Computed values

Task: estimate the ωB97M-V/SMD//B3LYP-D4 result for the aqueous cleavage of the Zn-O bond of Zn(OH)(H2O)2-OSn(OH)3 (a cluster model of an oxide of In, Ga, Zn or Sn, such as IGZO or ITO) by HF with H3O⁺ (pathway with the new ligand coordinating to the metal first, 3 additional explicit waters, preformed etchant complex at 1 mol/L) (remark: this method missed its lab check; no saddle was found, so a constrained structure stands in for it; includes the metal's uptake of water; the metal may hold too few waters; forms with a further bridge, which can be much lower, were left out).
Answer: electronic energy of the third transition state (Zn–O bond breaking) with respect to the separated reactants -185.4 kJ/mol

Q: What does ωB97M-V//ωB97X-D3(BJ) give for the gas-phase dissociation Zr(CH2SiMe3)Cl3 → Zr(CH2SiMe3)Cl2 + Cl (remark: not checked against measurements)?
A: The bond cleavage energy at 0 K is 5.11 eV.

Task: estimate the r2SCAN-D4//ωB97X-D3(BJ) result for F⁺ fragment ion production via e⁻ + SnFBr → SnBr + F⁺ + 2e⁻ in the gas phase (remark: not checked against measurements).
Answer: thermochemical reaction threshold ΔE(0 K) 22.59 eV

Q: What does LAK with a full core hole on r2SCAN geometries give for an O atom (neighbours Zn at 1.97 Å (which has 4 O), Zn at 1.98 Å (4 O), In at 2.09 Å (5 O), Zn at 2.27 Å (4 O); 2.37 Å from the defect) at an O vacancy (charge 0; the missing O was bonded to 1 In and 3 Zn; nearest metals Zn at 1.7 Å, Zn at 1.9 Å, In at 2.0 Å, Zn at 2.5 Å and Ga at 3.5 Å) in amorphous form of InGaZnO₄ (remark: such values missed their lab check; a learned potential made the glass; it may ionize in a larger cell)?
A: The O K-edge XAS onset shift vs. the same atom in the defect-free structure is -0.01 eV and the centre-of-gravity shift of the O K-edge absorption spectrum with respect to the same atom in the defect-free cell is -0.54 eV.